Calculated properties

[r²SCAN+U] Bi2FeSbO8 in Cmmm (remark: has imaginary modes; may be too low, without LO-TO splitting): highest phonon frequency = 672 cm-1